Calculated properties

Task: estimate the r2SCAN+rVV10 result for In (101)/LiAlO2 (100) (γ-LiAlO2 structure) (remark: this method failed a lab check: a work of adhesion's change between two substrates).
Answer: ideal work of separation 0.36 J m-2, W_adh (upper limit 2 × metal surface energy) 0.36 J m-2 and Young contact angle θY 108 deg

Q: What does r2SCAN+rVV10 give for a rhombohedral Ba2BiSbO6 (01-12)/tetragonal BaZrN2 (001) stack?
A: The ideal work of separation is 2.52 J m-2, the minimum interfacial distance is 2.18 Å and the interface dipole is 2.40 eV.

Task: estimate the r2SCAN+rVV10 result for a cubic Cu3TaS4 (100)/α-Bi2Ti4O11 (100) stack.
Answer: ideal work of separation 0.32 J m-2

Q: What does r2SCAN+rVV10 give for a tetragonal NbP (001)/cubic GaN (110) stack (remark: this method failed a lab check: work of separation)?
A: The ideal work of separation is 1.96 J m-2.

Task: estimate the r2SCAN+rVV10 result for P-4m2 InGaAs2(001) [zincblende (100)] on F-43m GaAs(100), fit 2.
Answer: work of separation W_sep 2.28 J m-2 and interface dipole 0.01 eV

Task: estimate the r2SCAN+rVV10 result for a tetragonal TaP (001)/cubic RhSi (100) stack (remark: the work of separation and contact potential missed their lab checks).
Answer: ideal work of separation 2.99 J m-2 and contact potential difference Φ(TaP) − Φ(RhSi) -0.15 eV

Q: What does r2SCAN+rVV10 give for an orthorhombic ZnGeN2 (010)/SiO2 (101) (P41212) stack?
A: The ideal work of separation is 1.41 J m-2 and the interface dipole is -0.30 eV.

Task: estimate the r2SCAN+rVV10 result for a tetragonal TaAs (001)/orthorhombic SrCO3 (101) stack (remark: this method failed a lab check: work of separation).
Answer: ideal work of separation 0.33 J m-2

Q: What does r2SCAN+rVV10 give for a rhombohedral Al6Ge5 (10-11)/orthorhombic Si2N2O (100) stack?
A: The ideal work of separation is 2.53 J m-2 and the interface dipole is -0.34 eV.

Task: estimate the r2SCAN+rVV10 result for an orthorhombic YSi (001)/cubic Sc4C3 (110) stack (remark: this method failed a lab check: work of separation).
Answer: ideal work of separation 1.75 J m-2

Q: What does r2SCAN+rVV10 give for a chalcopyrite MgGeP2 (101)/tetragonal AgGaS2 (101) stack, lattice match 3?
A: The work of separation W_sep is 0.97 J m-2 and the interface dipole is -0.98 eV.

Q: What does r2SCAN+rVV10 give for a tetragonal InGaSb2 (001) [zincblende (100)]/cubic AlSb (100) stack, lattice match 2?
A: The work of separation W_sep is 1.85 J m-2.